Simulation summary

Crystal & System & Method & Remark & Result \\
\hline
bare W(110) & reaction [C4H9O3P]H* + MoF6 → [C4H9O3P]MoF5* + HF at a full inhibitor layer of butylphosphonic acid (bound by BuPO3H2 → PC4H10O3* + ½ H2; 5.4 per nm²), less one molecule per cell,, 1.48 nm² cell, gas at 10 Pa & transition-state theory on optB88-vdW//r2SCAN+rVV10 & not checked against measurements; a higher saddle may lie on the way; an unconfirmed saddle; the reference layer relaxed to a lower form; with estimated vibrations & Arrhenius activation energy for reaction from the adsorbed state (400 °C) 0.95 eV; lg(k/s⁻¹) for the reaction starting from the adsorbed state, 400 °C 6.1; decadic logarithm of the reaction probability per incident molecule at 400 °C 0.0 \\
Ru(0001) at full monolayer H* coverage on fcc sites & reaction Hf(NEtMe)4 → C12H31HfN4* + H* (by C-H scission; Hf(NEtMe)4 = tetrakis(ethylmethylamido)hafnium), A = 1.01 nm², P = 10 Pa & transition-state theory on optB88-vdW//r2SCAN+rVV10 & r2SCAN+rVV10 missed its lab check on sticking probabilities; another reaction may be faster; crowded by its periodic images & Arrhenius activation energy for reaction from the adsorbed state (250 °C) 1.12 eV; lg(k/s⁻¹) for the reaction starting from the adsorbed state, 250 °C 1.6; log10(k$_{rev}$/s⁻¹) at 250 °C 7.2; decadic logarithm of the reaction probability per incident molecule at 250 °C -4.9 \\
amorphous HfO$_{2}$ surface bearing 6.7 OH groups per nm² & (cyclopentadienyl)tris(dimethylamido)zirconium adsorbed on a full inhibitor layer of butanethiol (bound by BuSH + OH* → C4H9S* + H2O; 3.3 per nm²), A = 1.19 nm², P = 10 Pa & transition-state theory on r2SCAN+rVV10 & not checked against measurements; one patch of a glass that a learned potential made; with estimated vibrations & log10 of the equilibrium fractional coverage by the intact molecule at 250 °C, ignoring reactions -8.2 \\
bare TiN(100) surface & RuO4 adsorbed on a full inhibitor layer of methanesulfonic acid (bound by MeSO3H → CH3SO3* + ½ H2; 5.6 per nm²), A = 1.78 nm², P = 10 Pa & transition-state theory on rev-vdW-DF2//r2SCAN+rVV10 & not checked against measurements; its electronic state is in doubt; the adsorbed precursor is ionized, so this holds only at about one per cell; with estimated vibrations & log10 of the equilibrium fractional coverage by the intact molecule at 250 °C, ignoring reactions -6.5 \\
(0001) surface of β-Si$_{3}$N$_{4}$ bearing 6.0 chlorine atoms and 6.0 NH groups per square nanometer & bis(ethylcyclopentadienyl)ruthenium adsorbed, A = 1.50 nm² per cell & optB88-vdW//r2SCAN+rVV10 & not checked against measurements & adsorption energy of the intact molecule, negative when bound -0.78 eV \\
amorphous WO$_{3}$ with 4.1 × 10¹⁴ OH/cm² (model of W native oxide) & HfCl4 adsorbed on a full inhibitor layer of butylphosphonic acid (bound by BuPO3H2 + OH* → PC4H10O3* + H2O; 1.4 per nm²), A = 1.46 nm² per cell & ωB97M-V//r2SCAN+rVV10 & not checked against measurements; one patch of a glass that a learned potential made; the adsorbed precursor has a lower state, perhaps behind a barrier & adsorption energy of the intact molecule, negative when bound -1.24 eV \\
bare molybdenum(110) & reaction [C4H9S]* + AlCl3 → Cl* + [C4H9S]AlCl2* at a full inhibitor layer of butanethiol (bound by BuSH → C4H9S* + ½ H2; 5.9 per nm²), less one molecule per cell,, A = 1.54 nm² per cell & optB88-vdW//r2SCAN+rVV10 & not checked against measurements; other bonds change too & reaction energy with the products still adsorbed, referenced to the separated reactants -1.82 eV \\
bare copper(111) & reaction [C4H9S]* + Co(CO)3(NO) → [C4H9S]Co(CO)2(NO)* + CO at a full inhibitor layer of butanethiol (bound by BuSH → C4H9S* + ½ H2; 6.1 per nm²), less one molecule per cell,, A = 1.48 nm² per cell & rev-vdW-DF2//r2SCAN+rVV10 & not checked against measurements & reaction energy with the products still adsorbed, referenced to the separated reactants 1.06 eV; overall energy change of reaction from isolated reactants to isolated products 0.94 eV \\
hydroxylated hexagonal La2O3(0001), with 10.0 OH per nm² & reaction MoCl5 → MoCl4* + Cl* at a full inhibitor layer of aniline (bound by aniline + OH* → C6H6N* + H2O; 3.3 per nm²), 1.20 nm² cell & r2SCAN+rVV10 & an unconfirmed saddle; other bonds change too; the inhibitors move aside, over an unknown barrier; the slab has a lower form; the surface has many forms, and lower ones may exist & transition-state Mo–O distance (reacting atoms) 2.90 Å; transition-state Cl–La distance (reacting atoms) 3.66 Å; transition-state Mo–Cl distance (reacting atoms) 2.39 Å \\
amorphous SiO$_{2}$ surface bearing 4.1 OH groups per nm² & reaction O-H* + Mo(MeCp)(CO)2(NO) → O-Mo(CO)2(NO)* + MeCpH (Mo(MeCp)(CO)2(NO) = dicarbonyl(methylcyclopentadienyl)(nitrosyl)molybdenum) at a full inhibitor layer of (dimethylamino)trimethylsilane (bound by SiMe3(NMe2) + H* → SiC3H9* + C2H7N; 2.8 per nm²), A = 1.45 nm² per cell & optB88-vdW//r2SCAN+rVV10 & not checked against measurements; a higher saddle may lie on the way; a structure isn't fully relaxed; from a constrained structure, not a true saddle; one patch of a glass that a learned potential made; the slab has a lower form & E$_{TS}$ − E(separated reactants) 2.82 eV; activation energy from the adsorbed state 3.59 eV; ΔE‡ shift of the TS level by the inhibitor (inhibited − uninhibited, best site on each) 2.40 eV \\
AlN(0001), with NH2 on three in four of the top Al atoms and NH3 on the rest, carrying the product of N-H* + Ru(acac)2(CO)2 → N-Ru(acac)(CO)2* + Hacac & H2 adsorbed, A = 1.00 nm² per cell & transition-state theory on HSE06-D3(BJ)//r2SCAN+rVV10 & not checked against measurements; the polar slab has an unscreened field; the precursor's own reaction is doubtful & log10 k$_{des}$ (k$_{des}$ in s⁻¹) for desorption of the intact molecule at 450 °C 13.1 \\
bare cobalt(0001) & reaction Hf(MeCp)2Me2 → Hf(MeCp)Me2* + MeCp* (Hf(MeCp)2Me2 = dimethylbis(methylcyclopentadienyl)hafnium), A = 1.47 nm² per cell & rev-vdW-DF2//r2SCAN+rVV10 & r2SCAN+rVV10 missed its lab check on barriers; from a constrained structure, not a true saddle & activation energy from the adsorbed state 1.17 eV; E$_{TS}$ − E(separated reactants) -0.01 eV \\
wurtzite-structure (B4) CoO(0001) with 5.7 bridging OH per nm², standing in for the native oxide of cobalt & reaction O-H* + MoO2Cl2 → O-MoO2Cl* + HCl at a full inhibitor layer of acetylacetone (enol) (bound by Hacac + OH* → C5H7O2* + H2O; 2.8 per nm²), less one molecule per cell,, A = 1.40 nm², P = 10 Pa & transition-state theory on r2SCAN+rVV10 & not checked against measurements; other bonds change too; with estimated vibrations & Arrhenius activation energy of the gaseous product's desorption step, 400 °C 0.50 eV; log10 of the prefactor of desorption of the gaseous product in s⁻¹ at 400 °C 16.3; log10 k$_{des}$ (k$_{des}$ in s⁻¹) for the gaseous product at 400 °C 12.5 \\